{"compound": "IrPdPt2Si4", "space_group": "Pm", "method": "PET-OMat-S (machine-learned potential)", "bulk elastic modulus [GPa]": 177}
{"compound": "HfO8SiSn2", "space_group": "Pmmm", "method": "MACE-MPA-0 (machine-learned potential)", "bulk elastic modulus [GPa]": 201}